{"compound": "ordered CdS0.5Te0.5", "space_group": "P3m1", "system": "(11-20) facet, film thickness 6.5 Å", "method": "DFT-HSE06", "calculated direct gap E_g,dir [eV]": 2.643}
{"compound": "Cu3In2AlO6", "space_group": "C2/m", "system": "(100) facet, film thickness 14.1 Å", "method": "SCAN", "calculated direct gap E_g,dir [eV]": 0.415}